Rh2CuAl (I4/mmm, No. 139) (fixed Pt2CuAl cell) was studied in OFR2, where its near-Fermi-level density of states (DOS, window half-width ≈ 0.2 eV) equals 1.050 states/eV per atom and its ⟨v_F⟩ equals 3.444 10⁵ m/s.
BaAuZn2Ga (I4mm, No. 107) was studied in MACE-MPA-0 (machine-learned potential), where its enthalpy of formation equals -0.4 eV per atom.
Within DFT (PBEsol), Au2In2Sb (P-3m1, No. 164) (ε_[11-20] = -1.5%, uniaxial) is found to have a near-Fermi-level density of states (DOS, window half-width ≈ 0.2 eV) of 0.395 states/eV per atom.
GaAlN2 (R3m, No. 160) ((10-10) plane strained biaxially by +2%, remaining dimensions unchanged) was studied in DFT (PBEsol) (remark: without LO-TO splitting), where its maximum zone-center phonon frequency (no LO-TO splitting) equals 738 1/cm.
ScInWO6 (P-31c, No. 163) was studied in vdW-DF3-opt1 (remark: doubtful), where its directionally averaged hole effective mass (harmonic mean) equals 1.455 m_0.
Within PET-OMAD-S (machine-learned potential), Zr4Mo (C2/m) is found to have a bulk modulus of 98 GPa.
Within r2SCAN meta-GGA, Ta3Al (Cmcm, No. 63) is found to have a volume per atom of 17 A^3/atom.
Hg7Sn (Fm-3m, No. 225) was studied in HSE12, where its near-Fermi-level density of states (DOS, window half-width ≈ 0.2 eV) equals 0.278 states/eV per atom.